First-principles data

At the rev-vdW-DF2 level, the band of the wag of SiH2 bonded to Cl and Si (one mode per cell) at the reacting site after the step SiH2Cl2(g) → SiH2Cl* + Cl* (at two bonded surface atoms (bare Si and bare Si)) on otherwise H-saturated Si(110) surface (1.3 nm² per periodic cell) (remark: not checked against measurements; the product may have lower forms) shows an IIR per cell (E ⊥ surface) of 95 km/mol.

According to GGA-PBEsol, the band of the rock of CH3 bonded to N (the 3rd highest in wavenumber of 3 such; 2 modes per cell) at the reacting site after the step O-H* + SiMe2(NMe2)2 → O-SiMe2(NMe2)* + HNMe2 on α-Al2O3(0001) (hydroxylated, bridging OH: 15.3 nm⁻²) (1.4 nm² per periodic cell) (remark: not checked against measurements; the product may have lower forms) has an IIR per cell (E ⊥ surface) of 0.0 km/mol.

According to rev-vdW-DF2, the band of the antisymmetric Si-C stretch of CH3 bonded to Si (mixed with the skeletal bend at Si bonded to two C and two O; rock of CH3 bonded to Si; one mode per cell) at the reacting site after the step O-H* + O-SiMe2(NMe2)* → (O)2SiMe2* + HNMe2 (earlier: SiMe2(NMe2)2 binds at O-H and loses NMe2 as HNMe2) on a-SiO2 (4.1 OH/nm²) (1.5 nm² per periodic cell) (remark: not checked against measurements; one small patch, and a learned potential made the glass; the product may have lower forms) has an IIR per cell (E ⊥ surface) of 13 km/mol.

According to GGA-PBEsol, the band of the symmetric Ge-H stretch of GeH3 bonded to Si (one mode per cell) at the reacting site after the step GeH4(g) → GeH3* + H* (at the two atoms of one dimer (bare Si and bare Si)) on clean Si0.75Ge0.25(001)-2×1 (2.4 nm² cell) (remark: not checked against measurements; the product may have lower forms; rough, from few k-points) has an in-plane IR intensity per cell (x + y) of 160 km/mol.

At the GGA-PBEsol level, the band of the C-H stretch of CH3 bonded to N (the 2nd highest in wavenumber of 3 such; one mode per cell) at the reacting site after the step Hf(NEtMe)4 → Hf(NEtMe)3* + NEtMe* on clean β-Si3N4(0001) surface (1.5 nm² per periodic cell) (remark: not checked against measurements; the product may have lower forms; rough, from few k-points) shows an in-plane IR intensity per cell (x + y) of 85 km/mol.

According to rev-vdW-DF2, the band of the Mo-N stretch of NH bonded to Al and Mo (mixed with the Al-N stretch of NH bonded to Al and Mo; bend of NH bonded to Al and Mo; one mode per cell) at the reacting site after the step N-H* + MoO2Cl2 → N-MoO2Cl* + HCl on AlN(10-10) passivated with one NH2 group on every outermost Al and one H atom on every outermost N (0.9 nm² per periodic cell) (remark: not checked against measurements; the product may have lower forms) has an IIR per cell (E ⊥ surface) of 48 km/mol.

According to rev-vdW-DF2, the band of the umbrella of SiH3 bonded to Si (one mode per cell) at the reacting site after the step SiH4(g) → SiH3* + H* (at an atom of a step's edge and the lower terrace's nearest (bare Si and bare C); with very narrow terraces) on otherwise H-covered 4H-SiC(000-1) with bilayer steps (2.6 nm² per periodic cell) (remark: not checked against measurements; the product may have lower forms) has an IIR per cell (E ⊥ surface) of 47 km/mol.

According to GGA-PBEsol, the band of the O-H stretch of OH bonded to two Hf (4 modes per cell) at the reacting site before the step O-H* + HfCl4 → O-HfCl3* + HCl on (001) facet of monoclinic HfO2 hydroxylated to 7.6 bridging OH sites per nm² (1.1 nm² per periodic cell) (remark: not checked against measurements) has an IIR per cell (E ⊥ surface) of 42 km/mol.

At the rev-vdW-DF2 level, the band of the bend of GeH bonded to three Ge (6 modes per cell) at the reacting site before the step O-H* + HfCl4 → O-HfCl3* + HCl on OH/H-terminated Ge(100)-(2×1) (one of each per dimer, all OH on the same side of the dimer row) (1.3 nm² per periodic cell) (remark: not checked against measurements) shows an IIR per cell (E ⊥ surface) of 1.9 km/mol.